Calculated properties

formula  space group  case  functional  remark  result  expt.
Sc3Co2In4  P-6  -  r2SCAN  the magnetic order is undecided  site magnetic moment (max.) 1.09 μB; saturation magnetic polarisation J_s 0.04 T; absolute value of the spin polarization at E_F 35 %; min(E_non-FM) − E_FM -15 meV per magnetic atom  -
cubic holmium oxide fluoride  P-43m, no. 215  -  r2SCAN  -  mass density 8.53 g/cc; energy above the convex hull of competing phases 24 meV per atom  HoOF (phase not stated): density = 8.4 g/cm³
LuAlO3  R3c  -  r2SCAN  -  ε_s 19.4  LuAlO3 (orthorhombic, Pnma): static permittivity = 12 (film, accumulation capacitance)
NiAs-type platinum monobismuthide(20-21) surface  P63/mmc, no. 194  -  PBE  -  surface energy σ 0.71 J m⁻²  -
orthorhombic SnGeO3  P212121, no. 19  -  HSE06+D3  -  calculated direct band gap 3.81 eV; mass density 4.75 g/cc; energy above the convex hull of competing phases 152 meV per atom  -
LaCoO3  P21/m  -  r2SCAN+U  -  mass density 6.38 g/cc; energy above the convex hull of competing phases 43 meV per atom  LaCoO3 (R-3c): density = 7280 kg/m³ (298 K, from lattice constants)
tetragonal Sr2HfGeO6  I4/m, no. 87  ion: Cu, by: interstitial, directions: 1  r2SCAN (on a learned potential's structures, which DFT didn't relax again where its forces were small, with any size correction from that potential's own relaxations)  -  diffusion barrier for interstitial Cu 1.29 eV  -
1.1 µm of Ga2AsP, doped to 1e15 cm⁻³  -  -  diode avalanche simulation with ionisation coefficients from HSE06-matched PBE bands and PBE phonons  -  BV 47.3 V  -
monoclinic WS2Cl2  C2/m, no. 12  -  r2SCAN+rVV10  -  mass density 4.56 g/cc; energy above the convex hull of competing phases 225 meV per atom; atomization energy per atom 4.10 eV/atom  -
orthorhombic Ag2ZnCl4  Fddd, no. 70  -  r2SCAN+D4  -  V/N 24.0 A^3/atom  -
rhombohedral Ca3Ni8Ag  R-3m, no. 166  -  r2SCAN  -  mass density 6.45 g/cc; energy above the convex hull of competing phases 28 meV per atom; atomization energy per atom 3.97 eV/atom; density of states at the Fermi energy 0.66 per eV per atom  -
Pd/Pt/Au(111) (ε = +2%, T = 50 °C)  -  -  VASP (RPBE)  -  energy of the most favorable exchange with the second layer -0.07 eV; CO adsorption energy E_ads -1.76 eV; metal–CO stretching wavenumber at the top site 471 cm⁻¹; wavenumber of the C–O stretching vibration of CO adsorbed atop 2056 cm⁻¹  -
B2 barium monoselenide  -  -  r2SCAN+rVV10  -  magnetic moment per atom 0.00 Bohr magnetons per atom  -
orthorhombic LaRhBi  Pnma, no. 62  -  PBEsol  -  V/N 23.8 A^3/atom  -
K3Bi4Te8  P-3m1  compare: mixture  PBEsol  -  PBEsol equilibrium volume 35.38 A^3/atom; formation energy calculated with the PBEsol functional -0.475 eV/atom  -
Ti on 1-plane ZnS on Si(110)  -  -  Ours   (PBE)  -  n-type barrier height φ_Bn 1.12 eV; pinning parameter S 0.16  -
HfO2: monoclinic HfO2 with 1 C and 4 H added, in charge state +2, structure ecf556  -  -  Ours   (PBEsol)  -  energy relative to the initial configuration 0.60 eV  -
tetragonal RbLaBe4N4  P4/nbm, no. 125  neutral Vac_N defect, under nitrogen-rich conditions  r2SCAN  -  formation energy E_f 4.47 eV  -
monoclinic LuBiO2Cl2  P21/m, no. 11  -  r2SCAN+D4  -  calculated VBM–CBM gap 4.41 eV  -
orthorhombic ScOsSi(101) surface  Pnma, no. 62  -  RPBE  on (101), nearest to Os  activation barrier E_a for dissociating gaseous N2 on the surface, calculated with the RPBE functional 0.13 eV; ΔE‡(N2* dissociation, RPBE) 1.12 eV; transition-state energy E_TS for dissociative adsorption of N2 with the RPBE functional 0.13 eV; final-state energy E_FS for N2 dissociation (adjacent fragments, RPBE) -1.73 eV  -
half-Heusler HfIrSb  -  -  r2SCAN+rVV10  -  V/N 20.6 A^3/atom  -
cubic CaPb3  Pm-3m, no. 221  -  PBE  -  enthalpy of formation -0.33 eV/atom  -
orthorhombic PbThI6  Amm2, no. 38  -  r2SCAN+rVV10  -  enthalpy of formation -1.12 eV/atom  -
LuCoIr2B2  Cmmm  -  r2SCAN  -  mass density 14.55 g/cc; energy above the convex hull of competing phases -15 meV per atom; atomization energy per atom 6.62 eV/atom; density of states at the Fermi energy 0.26 per eV per atom  -